Calculated properties

Crystal & Space group & System & Method & Remark & Surface energy [J/m2] \\
\hline
Ac2IrN3 & Immm & (001) surface & r2SCAN+rVV10 & - & 1.3 \\
TaGaSr$_{2}$O$_{6}$ & I4/m & (110) surface & r2SCAN meta-GGA & - & 1.4 \\
LiLu2CuSe4 & R3m & (11-20) surface & r2SCAN+rVV10 & - & 0.9 \\
Be$_{2}$GeCN$_{4}$ & I$\bar{4}$ & (112) surface & r2SCAN meta-GGA & may be polar & 2.4 \\
TcPtP$_{8}$F$_{24}$ & P$\bar{4}$3m & (210) surface & r2SCAN+rVV10 & perhaps lowered by a distortion & 0.1 \\
ThLuSi$_{2}$ & C2/c & (110) surface & r2SCAN meta-GGA & - & 1.1 \\
Ti$_{9}$O$_{2}$N$_{8}$ & P$\bar{1}$ & (114) surface & r2SCAN meta-GGA & - & 1.4 \\
Sn$_{2}$Zr$_{6}$C & P2$_{1}$/c & (10$\bar{2}$) surface & r2SCAN meta-GGA & - & 1.6 \\
Cu$_{3}$AgO$_{4}$ & Cmmm & (110) surface & r2SCAN meta-GGA & - & 0.7 \\
SnNiMn & Cmcm & (011) surface & r2SCAN meta-GGA & - & 1.1 \\
ordered Li$_{2}$CuAs$_{0.5}$P$_{0.5}$ & Pmn2$_{1}$ & (100) surface & r2SCAN meta-GGA & - & 0.5 \\
Ca$_{2}$Ge$_{7}$O$_{16}$ & P$\bar{4}$b2 & (110) surface & r2SCAN meta-GGA & - & 1.1 \\
Sn$_{2}$LiTe$_{3}$ & P$\bar{3}$m1 & (01$\bar{1}$3) surface & r2SCAN+rVV10 & - & 0.4 \\
Zn$_{2}$CuLuO$_{4}$ & P$\bar{3}$m1 & (11$\bar{2}$1) surface & r2SCAN meta-GGA & - & 1.2 \\
Ba2AcSF5 & P4/nmm & (102) surface & r2SCAN meta-GGA & - & 0.5 \\
RhAlLa$_{2}$O$_{6}$ & P2$_{1}$/c & (112) surface & r2SCAN meta-GGA & - & 1.5 \\